First-principles data

* rhombohedral ordered W0.5Mo0.5S2 [R3m], with +1% equibiaxial strain applied parallel to (0001): PBE+D3(BJ) a-axis length 3.185 Å, c lattice constant 35.89 Å
* monoclinic ordered Ge0.2Si0.8 [C2]: GFN1-xTB (tight binding) mean atomic volume 22.4 Å^3/atom
* α-quartz SiO2 [P3121], (0001) surface, 5.5 Å film: DFT-PBEsol computed band gap Eg 3.48 eV [measured: bulk SiO2 (α-quartz, P3121): band gap 8.9 eV]
* LiGaSSe [Pmn21]: PET-OMat-S (machine-learned potential) (remark: without LO-TO splitting) highest Γ-point phonon frequency 379 cm⁻¹